Q: What does r2SCAN meta-GGA give for Al4N3As (Pmm2)?
A: The crystallographic density D_x is 3.692 g cm⁻³, the average nearest-neighbor distance is 1.973 Å, the lattice parameter a is 3.238 Å, the lattice parameter b is 6.827 Å, the c-axis length is 4.574 Å and the mean first-shell distance at the Al site is 1.933 Å.

Task: estimate the PET-OMat-S+D3(BJ) (machine-learned potential) result for cassiterite (SnO2) (-3% (110) biaxial strain, out-of-plane dimension fixed).
Answer: strain energy 39.05 meV per atom and mean in-plane normal stress in the tension-positive convention -18.15 GPa